Calculated properties

Compound	Space group	System	Method	Length of the most stretched C–C bond at 12.5% tensile strain [Å]	Length of the most stretched C–C bond at 13.8% tensile strain [Å]	Length of the most stretched C–C bond at 14.4% tensile strain [Å]	Length of the most stretched C–C bond at 15% tensile strain [Å]
cubic C	#227	under uniaxial tension along [221], all other stress components relaxed	DFT (r2SCAN)	1.764	1.803	1.821	1.850